Calculated properties

monoclinic HfTe$_3$ (P2$_1$/m), (10$\bar{3}$) surface plane; r²SCAN+rVV10; surface energy: 0.30 J m-2
tetragonal Y$_5$Ir$_3$ (P4/ncc), (211) surface plane; r2SCAN meta-GGA; surface energy: 1.23 J m-2
Y4Co4Ga (C2/m), compare: mixture; DFT-LDA; band gap calculated within the local density approximation: 0.00 eV
Sr3Zr2O7 (Fmm2); HSE06 hybrid DFT; formation energy per atom: -3.28 eV per atom
rhombohedral Cs$_2$Zr(BO$_3$)$_2$ (R$\bar{3}$m); r²SCAN+rVV10; calculated bandgap: 3.98 eV
α-SnWO$_4$, Cu$_{i}$ center; r²SCAN, against HSE06's band edges; min(E$_T$ − E$_V$, E$_C$ − E$_T$) for the deepest defect level: 0.70 eV
ScCoAsO (P4/nmm); r2SCAN meta-GGA; volume: 13.7 Å^3/atom
AuGe4 (Ccce); r2SCAN meta-GGA; formation energy per atom: 0.28 eV per atom
orthorhombic CaMoO$_3$ (Pnma); r²SCAN+U; crystal density: 5.10 g/cc; energy above the convex hull of competing phases: 6 meV per atom [measured: density 5.171 g/cm³ (perovskite type, X-ray cell volume)]
rhombohedral ScSbSe$_3$ (R3m); the study of doping limits (r²SCAN+rVV10, against HSE06's band edges); E$_C$ − E$_F$ at the n-type doping limit: 0.88 eV; Fermi-level limit for hole doping, measured upward from the top of the valence band: -0.52 eV
tetragonal BaCuSn$_3$ (I4mm); r2SCAN meta-GGA; formation energy per atom: -0.42 eV per atom
cubic In$_3$AlP$_4$ (P$\bar{4}$3m); r²SCAN+rVV10; modulus of rigidity: 37 GPa; Young's modulus: 96 GPa